{"compound": "triclinic C8H24N6NiO4", "space_group": "#2", "method": "LDA+U", "total magnetic moment per atom [μ_B/atom]": 0.05}
{"compound": "monoclinic FeCo2Pt5Ni2", "space_group": "#10", "method": "optB86b-vdW", "total magnetic moment per atom [μ_B/atom]": 0.97}
{"compound": "orthorhombic CuCo5", "space_group": "#65", "method": "mBEEF", "total magnetic moment per atom [μ_B/atom]": 1.48}
{"compound": "PuTe", "space_group": "Pm-3m", "method": "WC", "total magnetic moment per atom [μ_B/atom]": 2.97}
{"compound": "Co2PtNi3", "space_group": "P3m1", "method": "TASK", "total magnetic moment per atom [μ_B/atom]": 1.05}
{"compound": "Cr3As2O8", "space_group": "P-1", "method": "r²SCAN", "remark": "not the ground state", "total magnetic moment per atom [μ_B/atom]": 0.92}
{"compound": "orthorhombic FeCo3Ni", "space_group": "#25", "system": "at the lattice parameters of IrCo3Ni", "method": "HISS", "remark": "doubtful: the cells may be in different spin or electronic states, so their differences needn't come from the stated change", "total magnetic moment per atom [μ_B/atom]": 0.64}
{"compound": "rhombohedral TlUF6", "space_group": "#148", "method": "PBEsol+U", "total magnetic moment per atom [μ_B/atom]": 0.12}
{"compound": "hexagonal Gd2O3", "space_group": "#164", "method": "PBEsol+SOC", "total magnetic moment per atom [μ_B/atom]": 2.78}
{"compound": "monoclinic Nb2CoAl4", "space_group": "#8", "system": "magnetic ordering: ferromagnetic", "method": "HSE06", "total magnetic moment per atom [μ_B/atom]": 0.26}
{"compound": "tetragonal Fe2IrAl3", "space_group": "#123", "method": "r²SCAN", "total magnetic moment per atom [μ_B/atom]": 0.22}
{"compound": "tetragonal BaCrS2", "space_group": "#129", "system": "magnetic ordering: 90° spiral", "method": "WC", "total magnetic moment per atom [μ_B/atom]": 0.00}